r2SCAN+U run on Na2Cu(NO3)4 [P21/c] finished: average QTAIM charge of Na = 0.92 e, average QTAIM charge of Cu = 1.27 e, average QTAIM charge of N = 0.91 e, average QTAIM charge of O = -0.56 e
r2SCAN run on Nb5Co [Cmmm, No. 65] finished: average QTAIM charge of Nb = 0.18 e, average QTAIM charge of Co = -0.89 e